DFT results

AuCNS in #186 by PET-MAD-S 1.6 (machine-learned potential) (remark: without LO-TO splitting) -> top zone-centre optical mode 2124 cm^-1
InAl3N4 in P3m1, -1% biaxial strain in the (0001) plane by PBE -> cell volume per atom 11.8 Å^3/atom
ZnPb2I6 in #156 by rev-vdW-DF2 -> direction-averaged hole mass m_h (harmonic mean) 0.706 m₀
AlGaAs2 in #8 by HSE06@PBE -> computed VBM–CBM gap 1.65 eV
Sc2Ge2Te5 in P-3m1 by PBE+SOC -> computed smallest valence-to-conduction band gap at the same k-point 0.489 eV
Ag3Au3GaSb in R3m, on the lattice of Ag3Cu3GaSb by PBE -> average nearest-neighbor distance ⟨d_NN⟩ 2.723 Å, first-shell ⟨d⟩ at the Au site 2.944 Å
Zn2SSe in P3m1, at 2 GPa by r2SCAN+D3(BJ) -> lowest q = 0 optical phonon frequency ν_opt (minus sign if imaginary) 45.28 cm^-1
CdBe4Au3 in R3 by PBE -> electronic density of states near the Fermi level (within about 0.2 eV) 0.209 states/eV per atom